Calculated properties

[DFT-HSE06] GeO2 (space group P3121), S migration by the vacancy mechanism, α-quartz, on O's site, paired with a vacancy of O, charge +2: migration energy along [0 0 1] = 2.92 eV, highest saddle-point energy for solute jumps = 2.08 eV
[DFT-HSE06] YSc3O6 (space group Ia-3), Sc vacancy: E(+2/+1) - E_VBM = 0.84 eV, E_CBM - E(+2/+1) = 4.59 eV, E(+1/0) - E_VBM = 1.03 eV, E_CBM - E(+1/0) = 4.40 eV
[r²SCAN+rVV10 with HSE06 band edges] hexagonal GaS (gallium(II) sulfide) (space group P-6m2, #187), Se substitutional on S, 2i site at (2/3, 1/3, 0.15), under the growth conditions most favorable for the defect: formation energy for E_F in the middle of the band gap = 0.04 eV
[DFT-r2SCAN] ε-Fe2N (space group P-31m), dilute Ni solute (remark: it replaces Fe): solution enthalpy at the solid solubility limit = 0.30 eV, solute relaxation volume = 0.7 Å³ per solute atom, solute magnetic moment = 0.3 Bohr magnetons